First-principles data

[DD-PBE0] O at an interstitial site in amorphous InGaZnO4 formed by cooling at 270 K/ps, at a site where it rests at charge 0 as a peroxide ion, with O bonded to Zn at 2.00 Å, In at 2.07 Å, Ga at 2.30 Å, and O bonded to Ga at 1.95 Å, In at 2.31 Å, In at 2.56 Å (remark: a learned potential made the glass; not checked against measurements, and a related check on crystals missed; a single hole may be bound too weakly; one site in one model): transition level below conduction band (0/-1) = 1.13 eV, transition level above valence band (0/-1) = 2.45 eV